Computed values

Q: What does r²SCAN give for a N atom occupying an O lattice site (NO) in Cu2 O2 Sr1 (I41/amd) (with 12.5% nitrogen)?
A: The lattice constant a is 5.472 Å, the lattice constant c is 9.865 Å, the mean distance from the doped site to its 2 nearest neighbours is 1.798 Å and the change in volume per atom is 0.792 %.

As measured, bulk SnO2 (tetragonal, P42/mnm) has a band gap of 3.6 eV.
Q: What does HSE06@PBE give for a sheet of SnO2 (P-3m1) (2 layers)?
A: The calculated smallest direct gap is 4.373 eV.